Calculated properties

AgGeSb in F-43m | PBEsol | cell volume per atom: 23 Å³/atom
MgZn4O5 in I4/mmm, +0.75% biaxial strain in the (100) plane | PET-OMAD-S (machine-learned potential) | cell volume per atom: 10 Å³/atom